At the r2SCAN+rVV10 level, Ni2BeAs2 [R3m] (no spin) shows a density of 6.86 g/cm3, an E_coh of 4.24 eV atom⁻¹ and a DOS(E_F) of 0.48 per eV per atom.

At the r²SCAN level, the (011) face of TiMnH [Pmma, No. 51] shows an electron work function of 3.56 eV.

At the PBEsol level, Y3Fe4Ni2Ge6 [I4/mmm] shows a magnetic moment of 0.00 μB per atom.

At the r2SCAN+rVV10 level, Sb3Te7 [C2/m, No. 12] shows a cell volume per atom of 32.5 Å^3/atom.